Simulation summary

Within PBE, the (110) surface of NiCu2Al in F-43m (4.0 Å film) is found to have a N(E) within ~0.2 eV of E_F of 0.491 states/eV per atom.
A (110) film of InP (indium monophosphide) (t ≈ 8 Å, outermost In atoms replaced with Al) was studied in PBEsol, where its N(E) within ~0.2 eV of E_F equals 0.295 states/eV per atom.
Within PBEsol, the (100) surface of ThRu2Ge2 in I4/mmm (8.5 Å film) is found to have a N(E) within ~0.2 eV of E_F of 0.739 states/eV per atom.
The (111) surface plane of L12 TiCo3 in Pm-3m (6.1 Å thick film) was studied in PBEsol (remark: doubtful), where its N(E) within ~0.2 eV of E_F equals 1.047 states/eV per atom and its spin polarization near E_F equals -64.08 %.